Computed values

With r2SCAN ΔSCF on r2SCAN+rVV10 geometries, we obtain for a surface Ru atom (bonded to 3 H and 9 Ru, and to Zr of the adsorbate; level with the adsorbate-free surface's top heavy atom) beside intact adsorbed Zr(NMe2)4 on Ru(0001) fully covered with fcc-site H (coverage 0.99 per nm²) (remark: its lab check passed, but had no case like this; partly dissociated, with a bond stretched by over 18%; a bond of the surface opens) a Ru 3d5/2 core-electron binding energy (CEBE) from E_F on a scale anchored to one measured line of 279.82 eV, a Ru 3d5/2 binding energy shift relative to the substrate peak of -0.18 eV, an initial-state term of ΔE_B(Ru 3d5/2) relative to the substrate line of -0.09 eV and a Ru 3d5/2 final-state shift vs. the substrate line of -0.09 eV. With PBEsol ΔSCF on r2SCAN+rVV10 geometries, we obtain for a surface Ru atom (bonded to 6 Al and 4 Ru, and to 2 C and Co of the adsorbate; 0.3 Å above the adsorbate-free surface's top heavy atom) beside reacted CoCp2 (split into C10H8Co (on Ru) and 2 × H (on Ru)) on pristine RuAl(110) (coverage 1.00 per nm²) (remark: its lab check passed, but had no case like this; its calibration, in a metal, may not carry over; other products may be lower) a Ru 3d5/2 core-electron binding energy (CEBE) from E_F on a scale anchored to one measured line of 279.15 eV.